Calculated properties

Calculations on Ni2GaSb (P-6m2) with hybrid DFT (HSE06) (remark: without LO-TO splitting) yield a highest-frequency Γ mode without LO–TO splitting of 295 cm^-1.
With optB88-vdW, we obtain for Ba$_2$AgAu$_4$Sb$_3$ (P$\bar{4}$m2) a density of electronic states g(E) within roughly 0.2 eV on either side of the Fermi level of 0.286 states/eV per atom.
Calculations on Sr$_2$Au$_3$Ga (Pmm2) with hybrid DFT (HSE06) yield a lowest optical phonon frequency at Γ (imaginary shown as negative) of 49.90 cm^-1.
Calculations on Lu2TeS (R3m) with PET-MAD-S 1.6 (machine-learned potential) yield a volume per atom of 23 Å³ per atom.
With DFT (PBEsol), we obtain for Cd2HgZnSe4 (Cm) (-1.6% biaxial strain in the (001) plane) a volume per atom of 26 Å³ per atom.
With hybrid DFT (HSE06), we obtain for Pb$_4$CdS$_5$ (R$\bar{3}$m) a computed band gap of 0.9 eV.
With hybrid DFT (HSE06), we obtain for CaAgF$_4$ (I4/mcm) a computed band gap of 0.0 eV.
Calculations on In3SnPb2Sb3 (R3) with hybrid DFT (HSE06) yield a computed band gap of 0.0 eV.
Calculations on MoGe (Pm$\bar{3}$m) with RPA@r2SCAN yield an E$_f$ of 0.1 eV per atom.
With DFT (r2SCAN), we obtain for CaBeSe2 (I-42d) a m$_e$* of 1.22 mₑ.
With DFT (LDA), we obtain for BaMgIn$_2$ (Fm$\bar{3}$m) a compression modulus of 40 GPa.
Calculations on Ta$_2$NbC$_2$ (C2/c) with r2SCAN+SOC yield an E$_f$ of -0.7 eV per atom.
Calculations on Mg$_2$Si$_2$PSbAs$_2$ (C2) (-1.5% biaxial strain in the (001) plane) with rSCAN yield a computed lowest direct band-gap energy E$_{dir}$ of 1.192 eV.
With DFT (PBEsol), we obtain for HgZnS$_2$ (Pmn2$_1$) a lowest optical phonon frequency at Γ (imaginary shown as negative) of 25.61 cm^-1 and a direction-averaged lattice contribution to the thermal conductivity at room temperature of 2.125 W/m-K.
With PET-OMAD-S (machine-learned potential), we obtain for Zr$_2$N$_2$S (I4/mmm) an E$_f$ of -1.6 eV per atom.
With HSEsol, we obtain for HgZn$_2$SSe$_2$ (Cm) a computed band gap of 1.3 eV.